ZrSSe, 2D form, in-plane strain: +2%, biaxial / hybrid DFT (HSE06) (remark: doubtful) / electron affinity χ: 4.76 eV
WMoS4, 2D form, in-plane strain: +1%, biaxial / DFT (r2SCAN) / electron affinity χ: 4.38 eV
AlB3N2P2, 2D form / hybrid DFT (HSE06) / electron affinity χ: 3.28 eV
MoSSe, 2D form / PBEsol+SOC (remark: doubtful) / electron affinity χ: 3.65 eV
VReS4, 2D form / DFT (r2SCAN) / electron affinity χ: 4.61 eV
SnGeS4, 2D form, -2% in-plane uniaxial strain perpendicular to the shortest lattice vector / HSEsol / electron affinity χ: 5.52 eV
SnGeO2, 2D form, uniaxially strained by -1.2% along a shortest lattice vector / DFT (r2SCAN) / electron affinity χ: 2.42 eV
HfZrSiGeTe8, 2D form, uniaxially strained by +1% along a shortest lattice vector / DFT (r2SCAN) (remark: doubtful) / electron affinity χ: 4.01 eV
WMoSe3Te, 2D form, +0.75% in-plane uniaxial strain perpendicular to the shortest lattice vector / RPBE (remark: doubtful) / electron affinity χ: 3.89 eV
HfSSe, sheet, +0.8% biaxial strain in its plane / PW91 (remark: doubtful) / electron affinity χ: 5.03 eV
GeBi2Te4, 2D form / DFT (r2SCAN) / electron affinity χ: 4.14 eV
Bi2AsSb3Se4Te5, 2D form, uniaxially strained by +1.2% along a shortest lattice vector / DFT-LDA (remark: doubtful) / electron affinity χ: 4.74 eV
CdSeMoO6, sheet, +1.5% biaxial strain in its plane / DFT (PBEsol) / electron affinity χ: 5.13 eV
Zr3SeS5, 2D form / DFT (PBEsol) / electron affinity χ: 5.31 eV
B2PN, 2D form / WC / electron affinity χ: 3.23 eV
InGaS2, sheet, on the lattice of InGaSe2 / HSE03 (remark: doubtful) / electron affinity χ: 4.47 eV